DFT results

Q: What does r2SCAN shifted to the HSE06 gap + spin-orbit coupling give for tetragonal InNaPo2 (I4/mcm, tetragonal)?
A: The index of refraction at 589 nm for light polarized perpendicular to the c-axis is 3.05 and the refractive index at 589 nm for light polarized along c is 3.72.

Task: estimate the r2SCAN shifted to the HSE06 gap result for monoclinic titanium nickel palladium germanide Ti2NiPdGe2 (Pm, monoclinic).
Answer: refractive index at 589 nm approximately along c* 5.35, index of refraction at 4° to the a-axis for a wavelength of 589 nm 5.78 and index of refraction for b-polarized light (589 nm) 5.83

Task: estimate the r2SCAN shifted to the HSE06 gap result for trigonal MgSr2RaSi2O8 (P-3m1, trigonal).
Answer: index of refraction at 589 nm for light polarized perpendicular to the c-axis 1.76 and refractive index at 589 nm for light polarized along c 1.79

Q: What does r2SCAN+rVV10 shifted to the HSE06 gap give for Ba8Sb5I (I-4)?
A: The index of refraction at 589 nm for light polarized perpendicular to the c-axis is 4.30 and the refractive index at 589 nm for light polarized along c is 4.25.